DFT results

[PET-OMat-S (machine-learned potential)] ordered NbAl₀.₅Ga₀.₅ in I4̄m2, periodic 1/1 multilayer: shear modulus (VRH average) = 70.29 GPa, VRH Young's modulus = 181.3 GPa, ω_max(Γ) of the simulation cell = 406.6 cm⁻¹, Poisson's ratio ν_H in the Hill approximation = 0.289, polycrystalline P-wave velocity = 5.857 km s⁻¹, transverse sound velocity v_t of the polycrystalline aggregate = 3.188 km s⁻¹
[HSE] Cu₂GeTeSe₂ in Cmc2₁: strong-absorption edge at α = 10 × 10⁴ cm⁻¹ = 1.594 eV, power reflection coefficient at 589 nm = 36.98 %, refractive index at 589 nm = 3.402, imaginary part of the refractive index at 589 nm = 1.488, refractive index at 193 nm = 2.404, imaginary part of the refractive index at 193 nm = 1.819